At the r2SCAN level, Se substituting for Sb (site 3 of 4) in CdAl4Sb4S in R3m (1 in 16) (remark: doubtful: the moment doesn't fit the electron count, so bands are partly filled on this k-mesh) shows a net spin moment of the cell of 0.557 μB and a largest spin moment on one atom of 0.034 μB.
According to r2SCAN, a neutral vacant Au site (next to 3 Au, 4 Ca, 3 In and 1 Pd) in Au₃Ca₂In₂Pd in P3m1 (32-atom cell, from the pure elements) has a formation energy of 1.06 eV.